excess Au atom dissolved in methylated organosilicate (SiCOH), one –CH3 per Si, for q = 0, averaged over cells with only the lowest-energy site of each counted
functional: PBEsol on r2SCAN geometries
remark: not checked against measurements; the glass is a bond-switching model
solution energy (against bulk Au): 3.00 eV
solution energy (against a free Au atom): -0.74 eV